Computed values

Crystal, Case, Functional, Remark, "log10 of the net rate per site in s⁻¹ at 150 °C, for this reaction in the absence of competing ones", "log10 of the net rate per site in s⁻¹ at 250 °C, for this reaction in the absence of competing ones", "log10 of the net rate per site in s⁻¹ at 350 °C, for this reaction in the absence of competing ones"
aminated m-HfO2(001) slab carrying bridge-bonded NH2 (3.8 nm⁻²) and bridge-bonded OH (3.8 nm⁻²), "reaction O-H* + HfCl4 → O-HfCl3* + HCl at a full inhibitor layer of aniline (bound by aniline + NH2* → C6H6N* + NH3; 3.8 per nm²), A = 1.06 nm², P = 10 Pa", transition-state theory on r²SCAN+rVV10, "not checked against measurements; from a constrained structure, not a true saddle; the slab has a lower form; the true top may be higher; with estimated vibrations", -17.4, -14.2, -12.0